Ti2Mn2Ir2GaSi [No. 21], spins parallel by BLYP → electronic DOS in a window of about ±0.4 eV centered on the Fermi energy 0.752 states/eV per atom, near-EF spin polarization -36.59 %, maximum spin magnetic moment on a single atom 0.410 μ_B